Within r2SCAN on r2SCAN+rVV10 geometries, an O atom (bonded to O and Si of the surface) of reacted atomic O (turned into HO2 (with OH from the slab, on Si)) on α-quartz SiO2(10-10) with 7.6 vicinal silanols per nm² (coverage = 0.76/nm2) (remark: other products may be lower; less sure, as electrons probably drifted into a level that the hole pulls down) is found to have a Bader charge on O in the core-hole state, including the charge of the hole of -0.42 e and an increase in the adsorbate's Bader electron population with the core hole (an overestimate of the charge transfer) of 0.60.
In_Ga–Al_Ga in β-gallium oxide (net charge 0, at the Ga lattice position having 6 O atoms 1.94 to 2.07 Å away) was studied in DFT-r2SCAN, where its Bader charge on a single O atom at 3.2 Å from the defect centre equals -1.40 e, its Bader charge on a single O atom at 3.3 Å from the defect centre equals -1.39 e, its average Bader charge of 2 O atoms 3.5 Å from the defect center equals -1.30 e, its Bader charge on a single O atom at 3.7 Å from the defect centre equals -1.30 e, its Bader charge on a single Ga atom at 4.0 Å from the defect centre equals 2.00 e and its Bader charge on a single Ga atom at 4.5 Å from the defect centre equals 2.00 e.
Within r2SCAN on r2SCAN+rVV10 geometries, a surface O atom (bonded to 2 Hf, and to C of the adsorbate; accepting an H bond from O; 0.3 Å below the adsorbate-free surface's top heavy atom) beside intact adsorbed CO2 on aminated monoclinic HfO2(001), with 3.8 bridging NH2 and 3.8 bridging OH per nm² (coverage 0.95 per nm²) (remark: the surface is metastable, as it has a lower form; at best metastable, as a reacted form is lower) is found to have a ground-state partial charge on O from Bader analysis of -1.24 e and a Bader charge on O in the core-hole state, including the charge of the hole of -0.75 e.
Within DFT-r2SCAN, Y on La's site next to interstitial O in hexagonal La2O3 [P-3m1] (charge 0, on the O site with 6 La at 2.73 Å) is found to have a Bader charge on a single O atom at 1.2 Å from the defect centre of -0.77 e, a Bader charge on a single O atom at 2.1 Å from the defect centre of -1.36 e, an O QTAIM charge (single atom, 2.4 Å from the defect centre, lower-valued of 2 site types there) of -1.39 e, a net Bader charge of one oxygen atom located 2.4 Å from the center of the defect, for the higher-valued of 2 kinds of site there of -0.77 e, a Bader charge on a single O atom at 2.7 Å from the defect centre of -1.45 e and a Bader charge on a single O atom at 3.1 Å from the defect centre of -1.38 e.
A surface O atom (bonded to H and 3 Al; donating an H bond to Cl; 0.1 Å above the adsorbate-free surface's top heavy atom) beside reacted HCl (split into Cl (on Al) and H (on O)) on clean α-Al2O3(1-102) (coverage = 0.82/nm2) was studied in r2SCAN on r2SCAN+rVV10 geometries (remark: other products may be lower), where its ground-state partial charge on O from Bader analysis equals -1.56 e and its Bader charge on O in the core-hole state, including the charge of the hole equals -0.94 e.
A surface O atom (bonded to Ti, and to Ti of the adsorbate; 0.4 Å above the adsorbate-free surface's top heavy atom) beside the adsorbed product of the step O-Ti(C5Me5)(OMe)2* + H2O → O-Ti(C5Me5)(OH)(OMe)* + MeOH (earlier: Ti(C5Me5)(OMe)3 binds at O-H and loses OMe as MeOH) on OH-terminated anatase TiO2(001) (4.7 terminal OH nm⁻²) (coverage = 0.78/nm2) was studied in r2SCAN on r2SCAN+rVV10 geometries (remark: the real surface's full reconstruction is left out; the product may have lower forms), where its ground-state partial charge on O from Bader analysis equals -1.11 e and its Bader charge on O in the core-hole state, including the charge of the hole equals -0.71 e.
an extra O atom in amorphous Ni50Ta50 (in one cell, at the highest saddle of the easiest endless path, with nearby atoms Ni 1.87, Ta 2.01, Ta 2.05, Ta 2.12 Å away) was studied in DFT-r2SCAN (remark: a learned potential made the glass), where its O net atomic charge (Bader partitioning) equals -1.28 e, its approximate partial volume of O equals 8.6 Å³ and its max. host atom displacement (Ta moves most) equals 0.75 Å.
La_Zr–La_Hf in HfZrO4 (HZO) [Pc, No. 7] (polar orthorhombic phase, Hf and Zr in alternate (001) planes, charge 0, atom: O with 1 Hf at 2.06 Å, 1 Zr at 2.06 Å and 2 La at 2.42 to 2.43 Å, 2.4 Å from the defect) was studied in DFT-r2SCAN, where its ground-state q_Bader(O) equals -1.31 e and its Δq_Bader(O) relative to the pristine bulk equals 0.03 e.